When MnCo$_4$Ga$_5$ (space group P4/mmm) is calculated with r2SCAN+DMFT at 600 K with a fixed double counting, paramagnetic, with an assumed rate for phonons (remark: sensitive to the assumed scattering), the Seebeck coefficient S at T = 600 K from dynamical mean-field theory is -31.2 μV K⁻¹.